First-principles data

Compound & Case & Functional & Remark & Vertical photoionization energy (electron release from charge -1) [eV] \\
\hline
monoclinic hafnia & Ru_{i} defect, spin state with total moment 0 μB for defect charge 0 and 1 μB for defect charge -1, metastable form of the defect at charge 0 & HISS & a lower electronic state was found; one charge is never the lowest (negative U); such values missed their lab check & 3.01 \\